crystal & space group & case & method & remark & result \\
\hline
Sc₂Ge₂Te₅ & P-3m1 & (10-10) in-plane biaxial strain of +1.6% & HSE06 hybrid DFT & - & calculated Eg 1.00 eV \\
tetragonal BaO2 & I4/mmm & -1.5% uniaxial strain along [110] & r2SCAN meta-GGA & - & calculated direct band gap 2.710 eV \\
CsGaOS & Pmm2 & - & MACE-MPA-0 (machine-learned potential) & - & mean atomic volume 24.3 Å³/atom \\
Ca₂NH & P-3m1 & using the Ca₂NF cell parameters & DFT (PBE) & - & calculated Eg 1.78 eV \\
indium gallium arsenide In₂GaAs₃ & Imm2 & using the In₂GaP₃ cell parameters & PET-OMAD-S+D3(BJ) (machine-learned potential) & without LO-TO splitting & ω_max(Γ) 307 1/cm \\
Cd3ZnS4 & Pm & -0.5% biaxial strain in the (001) plane & DFT (PBEsol) & - & harmonic average of the effective mass of holes over crystal directions 0.312 m0; strain energy per atom 0.544 meV atom⁻¹; mean in-plane stress σ∥ (positive = tensile) -0.548 GPa \\
PbTaSbO₆ & F-43m & - & HSE06@PBE & - & calculated Eg 4.74 eV \\
Au & Fm-3m & at 8 GPa & PBE+D3(BJ) & - & average DOS within approximately ±0.2 eV of the Fermi level 0.277 states/eV per atom; mean Fermi velocity ⟨vF⟩ 13.64 10⁵ m/s \\